DFT results

diamond cubic Si (Fd-3m), Al on Si's site next to interstitial O, charge -1, C1 but nearly Cs symmetry, atom: the defect's O, with 1 Si and 1 Al as neighbours; r²SCAN; single-atom (Einstein) wavenumber (stiffest axis, with all other atoms held) 1010 cm-1; single-atom (Einstein) wavenumber (middle axis, with all other atoms held) 226 cm-1; single-atom (Einstein) wavenumber (softest axis, with all other atoms held) 115 cm-1
o-hafnia (Pca21), H_i-N_O complex, charge 0, at a 3-fold site of O, C1 symmetry, atom: the defect's N, with 1 H, 3 Hf and 1 O as neighbours; r²SCAN; single-atom (Einstein) wavenumber (stiffest axis, with all other atoms held) 929 cm-1; single-atom (Einstein) wavenumber (middle axis, with all other atoms held) 704 cm-1; single-atom (Einstein) wavenumber (softest axis, with all other atoms held) 521 cm-1
α-Al2O3 (R-3c), C on O's site next to N on O's site, charge +3, C1 symmetry, atom: the defect's N, with 1 C and 3 Al as neighbours; r²SCAN; single-atom (Einstein) wavenumber (stiffest axis, with all other atoms held) 1060 cm-1; single-atom (Einstein) wavenumber (middle axis, with all other atoms held) 720 cm-1; single-atom (Einstein) wavenumber (softest axis, with all other atoms held) 493 cm-1
bixbyite In2O3 (Ia-3), C on O's site next to interstitial H, charge +1, C1 symmetry, atom: the defect's H, with 1 C and 1 In as neighbours; r²SCAN; single-atom (Einstein) wavenumber (stiffest axis, with all other atoms held) 2753 cm-1; single-atom (Einstein) wavenumber (middle axis, with all other atoms held) 1172 cm-1; single-atom (Einstein) wavenumber (softest axis, with all other atoms held) 893 cm-1